Calculated properties

Compound & Space group & System & Theory & Remark & Result \\
\hline
corundum (aluminium oxide) & - & F incorporated on the O sublattice neighboring Zr incorporated on the Al sublattice (F_O–Zr_Al), in its lowest form at each charge & DFT-HSE06 & the spin is unsure; not checked against measurements & lowest eigenvalue of the elastic dipole tensor in charge state 0 (positive for lattice expansion) 14.8 eV; middle principal value of the elastic dipole tensor Pij at q = 0 (positive = expands the crystal) 23.4 eV; elastic dipole tensor, max. principal value (q = 0, > 0 for expansion) 41.8 eV \\
amorphous In-Ga-Zn-O (In:Ga:Zn = 5:1:6) & - & Zn atom (neighbours O at 2.00, 2.01, 2.09 and 2.21 Å; H at 1.71 Å; nearest metal Zn at 2.85 Å; 1.71 Å from the defect) at interstitial H (charge -1; as H on metal; nearest metals Zn at 1.7 Å, In at 1.9 Å, Zn at 2.2 Å, Zn at 3.3 Å and Zn at 3.3 Å) & HSE06 ΔSCF on r²SCAN geometries & not checked against measurements; a learned potential made the glass; usually not the lowest form at this charge; without the cell's charged background, about 0.2 eV higher per unit of positive charge & Zn 2p core-level binding energy shift relative to the Zn average in the defect-free film 0.03 eV \\
baddeleyite-type hafnium dioxide & - & Ba incorporated on the Hf sublattice neighboring Ba incorporated on the Hf sublattice (Ba_Hf–Ba_Hf), in its lowest form at each charge & DFT-HSE06 & not checked against measurements & relaxation volume for q = -4, EF at the VBM 22.2 Å³; relaxation volume (charge state -4, electron reservoir at the CBM) 21.9 Å³; linear strain dependence of the formation energy under in-plane biaxial tension on (001), defect charge -4, Fermi level pinned at the valence band edge -833 meV/%; strain derivative of the defect formation energy under uniaxial tension along [100], charge state -4, Fermi level at the VBM -226 meV/% \\
initially clean amorphous InGaZnO4 in which O is replaced by 2 Br, 3.4 per square nanometre & - & recoil ejection of InBr from the surface, kick along the outward normal to the group InBr as a whole, which has 3 In-O and 2 In-Br bonds to the surface and whose In lies 1.86 Å below the highest atom, 1.16 nm² cell at 0 K & PBEsol on r²SCAN geometries & not checked against measurements; a learned potential made the glass & unrelaxed binding energy of InBr (cost of removal as a neutral unit, all atoms fixed) 6.28 eV \\
reaction Ir(MeCp)(chd)* → Ir(cyclo[C(CH2)CHCHCHCH])(chd)* + H* on Ir(211) precovered with 7.7 O per nm² & - & 1.82 nm² cell, chd: 1,3-cyclohexadiene & rev-vdW-DF2 & this method missed its lab check on clean surfaces' barriers; it binds differently on the clean surface & ETS(covered) − ETS(clean), both relative to the gas phase 2.34 eV \\
m-zirconium oxide & - & Ga incorporated on the Zr sublattice neighboring Ta incorporated on the Zr sublattice (Ga_Zr–Ta_Zr), in its lowest form at each charge & DD-r²SCAN & the supercell may bias an open shell's anisotropy; not checked against measurements & linear strain dependence of the formation energy under in-plane biaxial tension on (001), defect charge -1, Fermi level pinned at the valence band edge 185 meV/%; strain derivative of the defect formation energy under uniaxial tension along [100], charge state -1, Fermi level at the VBM -21 meV/% \\
free-standing Hf0.5Zr0.5O2 slab (parent phase: antipolar orthorhombic Pbca, orientation: (010), cation layers: 4) & - & indexed on a 10.0 × 5.2 × 5.1 Å cell, Hf and Zr in alternate planes, bare & one-shot HSE06 on r²SCAN+rVV10 orbitals and geometries & not checked against measurements; it may have no barrier to the lower form; only metastable & surface energy per unit area (mean of both faces) 1.61 J m-2; energy with respect to the bulk monoclinic (P21/c) phase 691.8 meV per cation \\
amorphous In-Ga-Zn-O (In:Ga:Zn = 10:1:1) & - & O atom (bonded to 3 In and 1 Zn; 2.89 Å from the defect) at interstitial H (charge -1; as a hydroxyl; nearest metals In at 2.5 Å, In at 2.6 Å, In at 2.7 Å, In at 2.7 Å and In at 3.0 Å) & HSE06 on r²SCAN geometries & such values missed their lab check; a learned potential made the glass; it may ionize in a larger cell; metals trap two of the electrons, and in HSE06 such forms are almost never as stable as charge +1; includes a lasting rearrangement of the glass & ¹⁷O quadrupole coupling constant (C_Q) 3.53 MHz \\
α-quartz SiO2(10-10) at 7.6 vicinal silanol groups/nm² & - & etch step (*O)3Si(OH) + HF(g) + NH3(g) → (*O)2SiF(OH) + *OH + NH3(g) (HF breaking the Si-O back bond, with NH3 as the proton's relay), 1.31 nm² cell & transition-state theory on rev-vdW-DF2//r²SCAN+rVV10 & r2SCAN+rVV10 missed its lab check on barriers; a higher saddle may lie on the way; a proton is already shared or passed in the adsorbed state; the products lie above the transition state & log base 10 of the per-second reaction rate constant of the adsorbed species at 25 °C -17.8; log base 10 of the per-second reaction rate constant of the adsorbed species at 250 °C -4.6; log base 10 of the per-second reaction rate constant of the adsorbed species at 600 °C 2.6 \\
the transition state of the gas-phase ligand exchange Ni(CH2CHCH2)Cp + SiCl4 → NiCpCl + SiCl3CH2CHCH2 & - & triplet path & ωB97X-D3(BJ) & - & forming Si–C bond length 2.63 Å; MBO of the forming Si–C bond 0.34 \\
aluminium nitride (AlN) & P6_3mc, #186 & ordered alloy with B on 1 of 8 Al sites, wurtzite structure, neutral Al7BN8 cell of symmetry P3m1, in tension along [0001], other stresses relaxed & RPBE & the structure may change to another form before the highest stress & tensile Cauchy stress σ at a strain of 21.6% 27.9 GPa \\
tantalum metal (Ta) & Im-3m, #229 & dissolved Be & optB86b-vdW on r²SCAN geometries & the same calculation in r2SCAN missed its lab check & equilibrium interstitial diffusion activation energy Q, measured from its lowest-energy site 1.82 eV \\